First-principles data

Au (space group Fm-3m), free-standing 1.47 nm diameter [111] nanowire, 69 atoms per repeat, 300 K, current along the wire; r²SCAN (remark: not checked against measurements; the k-mesh may miscount a channel); ballistic conductance (Fermi level shifted by -0.2 eV): 13.5 G₀; ballistic conductance (Fermi level shifted by -0.1 eV): 12.5 G₀; ballistic conductance (Fermi level shifted by +0.1 eV): 10.6 G₀; ballistic conductance (Fermi level shifted by +0.2 eV): 11.8 G₀
bare RuAl(110), O atom (bonded to N) of intact adsorbed NO, coverage 1.00 per nm²; r2SCAN ΔSCF on r2SCAN+rVV10 geometries (remark: its lab check passed, but had no case like this; at best metastable, as a reacted form is lower); core-level O 1s binding energy (from the Fermi level, calibrated to one measured line): 532.21 eV
gas-phase dissociative ionization e⁻ + EtOH → OEt⁺ (rearranged) + H + 2 e⁻, parent molecule: ethanol; CCSD(T)//ωB97X-D3(BJ); thermochemical threshold energy at 0 K: 10.74 eV
Si(110) slab with one H adsorbed on each Si atom of the top layer, reaction Si-H* + SiH4 → Si-SiH3* + H2, 1.25 nm² cell, gas at 10 Pa; transition-state theory on optB88-vdW//r2SCAN+rVV10 (remark: r2SCAN+rVV10 missed its lab check on sticking probabilities; a lower path may exist); Arrhenius activation energy of the reaction from the adsorbed state (250 °C): 2.55 eV; log10 of the rate constant of the reaction from the adsorbed state in s⁻¹ (250 °C): -12.8; log10 of the reverse rate constant in s⁻¹ (250 °C): -15.0; log10 of the reaction probability per collision (250 °C): -25.2
amorphous multicomponent oxide with In, Ga and Zn cations in a mole ratio of 2:1:1, O atom (bonded to 3 In; 3.14 Å from the defect) at an O vacancy holding one H (charge -1; as H on metal; the missing O was bonded to 3 In and 1 Zn; nearest metals Ga at 1.6 Å, In at 1.7 Å, In at 2.4 Å, Zn at 3.0 Å and In at 3.6 Å); HSE06 on r2SCAN geometries (remark: such values missed their lab check; a learned potential made the glass; metals trap two of the electrons, and in HSE06 such forms are almost never as stable as charge +1); quadrupole coupling C_Q of ¹⁷O: 4.26 MHz
an adlayer of atomic O on Co/Si-terminated CoSi2(110), 1.21 nm² cell; rev-vdW-DF2 (remark: not checked against measurements; the surface itself rearranges; at best metastable in rev-vdW-DF2; the program warned about an electronic state; may be far too high, as forms that rebuild the surface were set aside); mean formation energy per adsorbate (19.8 per nm², against O2(g)): -3.21 eV
gas-phase reaction Ru(C6H6) + C6H5OH → RuH(OC6H5)(C6H6), second reactant: a molecular model of a phenolic hydroxyl; surface modeled: an oxidised carbon mask, or a resist; transition-state theory with Eckart tunneling on PW6B95-D3(BJ)//ωB97X-D3(BJ) (ωB97X-V for some structures) (remark: not checked against measurements; another of the model's groups binds in the highest saddle, which may lie too low; needs a change of spin, so may be far slower; overstated, as the saddle lies below the reactants); log10 of the rate constant in cm³ molecule⁻¹ s⁻¹ (100 °C, singlet path, high-pressure limit): -9.8; log10 of the rate constant in cm³ molecule⁻¹ s⁻¹ (200 °C, singlet path, high-pressure limit): -10.9; log10 of the rate constant in cm³ molecule⁻¹ s⁻¹ (300 °C, singlet path, high-pressure limit): -11.7; log10 of the rate constant in cm³ molecule⁻¹ s⁻¹ (400 °C, singlet path, high-pressure limit): -12.3
gas-phase dissociative ionization e⁻ + Al(vinyl)Cl → AlCl⁺ + C2H3 + 2 e⁻; PBE0-D3(BJ)//ωB97X-D3(BJ) (remark: not checked against measurements); thermochemical threshold energy at 0 K: 11.01 eV
the gas-phase dissociation GeH3(OMe) → GeH2(OMe) + H; CCSD(T)//ωB97X-D3(BJ) (remark: not checked against measurements); bond dissociation energy at 0 K: 3.56 eV
amorphous In-Zn oxide (In:Zn = 1:1), O atom (neighbours In at 2.15 Å (which has 5 O), In at 2.21 Å (6 O), In at 2.26 Å (6 O), In at 2.45 Å (5 O)), defect-free, quenched sample 2; r2SCAN ΔSCF (remark: not checked against measurements; a learned potential made the glass); core-level O 1s binding-energy shift (relative to its element's mean in the defect-free film): -0.19 eV
HfSiO₄ in the amorphous state, reaction Si-O + H2O → Si-OH + H-O of one molecule with one Si-O bond, at one 1.62 Å bond picked as typical, with the attacked Si bonded to 4 O, and the leaving O to 2 Si at an angle of 133° to the bond; rev-vdW-DF2 on r2SCAN+rVV10 geometries (remark: the same calculation in r2SCAN+rVV10 missed its lab check on reaction energies; a learned potential made the glass; other bonds change too; the search is unsure in glasses with a metal); reaction energy (from the free gas and the empty glass, negative if favourable): 0.40 eV
uncovered (110) surface of GeO₂ in the rutile structure, etch step *Ge + *OH + HF(g) → *Ge-F + H2O(g) (HF turning OH into H2O; once the site has reacted with 1 HF), 1.07 nm² cell; transition-state theory on ωB97M-V//r2SCAN+rVV10 (remark: not checked against measurements; sensitive to the slab's thickness; the products lie above the transition state); log10 of the rate of crossing the barrier in s⁻¹ (from the gas at 1 Torr, per free site, 600 °C): 4.6; log10 of the rate constant of crossing the barrier in s⁻¹ (from the adsorbed state, 25 °C): 10.6; log10 of the rate constant of crossing the barrier in s⁻¹ (from the adsorbed state, 250 °C): 11.3; log10 of the rate constant of crossing the barrier in s⁻¹ (from the adsorbed state, 600 °C): 11.7
a-HfO₂ slab with 6.7 surface OH per nm², reaction O-H* + HfCp(NMe2)3 → O-Hf(C5H5)(NMe2)2* + HNMe2 (HfCp(NMe2)3 = (cyclopentadienyl)tris(dimethylamido)hafnium) at a full inhibitor layer of acetylacetone (enol) (bound by Hacac + OH* → C5H7O2* + H2O; 3.3 per nm²), 1.19 nm² cell, gas at 10 Pa; transition-state theory on rev-vdW-DF2//r2SCAN+rVV10 (remark: not checked against measurements; a higher saddle may lie on the way; a surface atom is drawn up, over an unknown barrier; an unconfirmed saddle; one patch of a glass that a learned potential made; with estimated vibrations); Arrhenius activation energy of the reaction from the adsorbed state (250 °C): 2.15 eV; log10 of the rate constant of the reaction from the adsorbed state in s⁻¹ (250 °C): -12.6; log10 of the reverse rate constant in s⁻¹ (250 °C): 6.2; log10 of the reaction probability per collision (250 °C): -26.9
bare Cu(111), tricarbonyl(trimethylenemethane)ruthenium adsorbed on a full inhibitor layer of pivalic acid (bound by tBuCOOH → C5H9O2* + ½ H2; 3.4 per nm²), 1.48 nm² cell; transition-state theory on optB88-vdW//r2SCAN+rVV10 (remark: not checked against measurements; with estimated vibrations); log10 of the rate constant of molecular desorption in s⁻¹ (150 °C): 11.7; log10 of the rate constant of molecular desorption in s⁻¹ (250 °C): 12.9
protonolysis reaction HfCl₄(g) + CH₃OH(g) → Hf(CH₃O)Cl₃(g) + HCl(g); PBE0-D3(BJ)//ωB97X-D3(BJ) (remark: the same calculation in ωB97M-V missed its lab check on transition metals' reaction enthalpies); reaction enthalpy at 298 K: -1.6 kJ/mol
Ga–Sb bond scission in GaCl₂(H₂O)-SbH₂, a molecular model of GaSb, via acidic hydrolysis with H₃O⁺ in water, 3 further explicit waters, etchant at 1 mol/L, hydrolysis; ωB97M-V/SMD//B3LYP-D4 (remark: this method missed its lab check; the change with temperature is unreliable; the metal has fewer neighbors than in many solids, so may react far more easily than its film; the metal may hold too few waters; ωB97M-V's barriers on metals are below measured ones); Gibbs energy barrier at 80 °C (largest rise from the reactants or any minimum reached first): 102.0 kJ/mol; log10 of the Eyring rate per bond in s⁻¹ (80 °C, 1 mol/L of etchant): -2.2; Gibbs energy barrier at 160 °C (largest rise from the reactants or any minimum reached first): 118.0 kJ/mol; log10 of the Eyring rate per bond in s⁻¹ (160 °C, 1 mol/L of etchant): -1.3
the product complex of the gas-phase ligand exchange MoO2F2 + Si2H6 → MoH(O)2F + SiH3SiH2F, singlet; ωB97X-D3(BJ); Si-F distance (bond that the reaction forms): 1.65 Å; Si-F Mayer bond order (bond that the reaction forms): 0.87
MoO₂I₂ + H → MoO₂I + HI reaction with all species adsorbed on Mo(321); harmonic transition-state theory on optB88-vdW//rev-vdW-DF2 (remark: the same calculation in rev-vdW-DF2 missed its lab check on barriers; only an estimate, as no saddle converged); log10 of the forward rate constant in s⁻¹ (200 °C, per site at unit coverages): -10.8; log10 of the forward rate constant in s⁻¹ (300 °C, per site at unit coverages): -6.5; log10 of the forward rate constant in s⁻¹ (400 °C, per site at unit coverages): -3.5
Al(CH₃CH(CH₂)CH₃)2(acac) on Al/Ni-terminated NiAl(110), acac: acetylacetonate; optB88-vdW//rev-vdW-DF2 (remark: the same calculation in rev-vdW-DF2 missed its lab check); adsorption energy (negative if bound): -1.32 eV; formation energy (against Al(s), CH4(g), H2O(g) and H2(g)): 6.81 eV
ZrO₂ (polar orthorhombic, Pca2_1) co-doped with Y on 6.25% and Sc on 6.25% of cation sites, with charge-compensating vacancies on 3.12% of the O sublattice, stress-free, one quasi-random Zr28Y2Sc2O62 cell, uniform polarization reversal with oxygen crossing the cation planes, through Pbcm; r2SCAN+rVV10 (remark: a more distorted form of the stress-free polar phase is lower); mean travel of the anions relative to the cations: 0.777 Å; effective charge of an anion over its travel: -2.00 e
x = 1.75 composition of a-SiOₓ modeled by Si₄₀O₇₀, reaction Si-O + NH3 → Si-NH2 + H-O of one molecule with one Si-O bond, at one 1.61 Å bond picked as typical, with the attacked Si bonded to 4 O, and the leaving O to 2 Si at an angle of 142° to the bond; transition-state theory on r2SCAN+rVV10 (remark: not checked against measurements; the glass is a bond-switching model; other bonds change too; rough, as the saddle's unstable mode wasn't resolved; no tunnelling or back reaction); log10 of the rate per bond in s⁻¹ (in equilibrium with the gas at 1 bar, 400 °C): -7.8; log10 of the rate per bond in s⁻¹ (in equilibrium with the gas at 1 bar, 900 °C): -2.4
GaAs (space group F-43m), in shear on (111) along [-1-12], other stresses relaxed; r²SCAN (remark: on a k-mesh that may miss the band edges); calculated band gap (at 17.5% shear strain): 0.00 eV; calculated band gap (at 21% shear strain): 0.00 eV; calculated band gap (at 24.5% shear strain): 0.00 eV; calculated band gap (at 28% shear strain): 0.00 eV; calculated band gap (at 31.5% shear strain): 0.00 eV; calculated band gap (at 35% shear strain): 0.00 eV
c-[C(CH₂CH₃)CH(O)CHCHCHCH]* + O* → c-[C(CH₂CH₂)CH(O)CHCHCHCH]* + OH* on Ru(101̄5); optB88-vdW//rev-vdW-DF2 (remark: the same calculation in rev-vdW-DF2 missed its lab check); activation barrier from the separately adsorbed reactants: 1.70 eV
(2,4-dimethylpentadienyl)(ethylcyclopentadienyl)ruthenium adsorbed on TiN(111), with a full layer of O in the places of the next N, coverage 1.08 per nm², intact; vdW-DF2 (remark: not checked against measurements; an idealized termination; a bond of the surface opens); adsorption energy (negative if bound): -1.72 eV